According to rev-vdW-DF2, the reaction Co(iPr-amd)* + H* → Co* + HiPr-amd* on Co(0001) (HiPr-amd: N,N'-diisopropylacetamidine, iPr-amd: N,N'-diisopropylacetamidinate) (remark: the saddle is only one stage's, and another may be higher; DFT didn't follow the whole path) has a cobalt-nitrogen distance in the activated complex (bond being broken) of 1.96 Å, a N–H distance in the transition state, forming bond of 1.44 Å, a transition-state imaginary-mode wavenumber with immobile slab atoms, sign dropped of 1196 cm⁻¹, a net adsorbate charge at the transition state from Bader analysis of -0.30 e and a zero-point vibrational energy correction to the forward reaction barrier of -0.11 eV.
At the rev-vdW-DF2 level, the reaction Co(CH3CH(CH3)NC(CH2)NCH(CH3)CH3)(iPr-amd)* → Co(iPr-amd)* + CH3CH(CH3)NC(CH2)NCH(CH3)CH3* on Si-terminated CoSi2(111) (iPr-amd: N,N'-diisopropylacetamidinate) shows a cobalt-nitrogen distance in the activated complex (bond being broken) of 2.69 Å, a transition-state imaginary-mode wavenumber with immobile slab atoms, sign dropped of 91 cm⁻¹, a net adsorbate charge at the transition state from Bader analysis of -1.54 e and a zero-point vibrational energy correction to the forward reaction barrier of -0.03 eV.